Simulation summary

[r2SCAN+rVV10] SnNi in Pnma: E_form = -0.18 eV per atom [experiment: SnNi (phase not stated): formation enthalpy -62.7 kJ/mol (298 K)]